Calculated properties

compound	case	functional	remark	¹⁷O quadrupolar coupling constant C_Q [MHz]	EFG asymmetry parameter η
amorphous InGaZnO4 quenched at 3 K/ps	O atom (bonded to 1 In and 2 Zn at 1.92 to 2.33 Å), defect-free, melt-quenched sample 2	DFT-r2SCAN	such values missed their lab check; a learned potential made the glass	1.54	0.30